DFT results

Fe substituting for Ga adjacent to the Be interstitial (Fe_Ga–Beᵢ) in GaN (charge +1, spin 2, about Cs symmetry, nucleus: Ga with 4 N at 1.88 to 2.02 Å and 1 Be at 2.27 Å, 3.6 Å from the atom with the most spin, mean of 2 alike) was studied in PBEsol on HSE06 geometries, where its ⁶⁹Ga quadrupole coupling constant equals 34.7 MHz and its spin-up minus spin-down electron count in the atom's Voronoi cell equals 0.007 electrons.